DFT results

e + ZrCl3(OSiH3) → SiH3O + ZrCl3+ + 2e (dissociative ionization, gas phase); B2GP-PLYP-D3(BJ)//ωB97X-D3(BJ) (remark: not checked against measurements); thermochemical threshold energy at 0 K 13.68 eV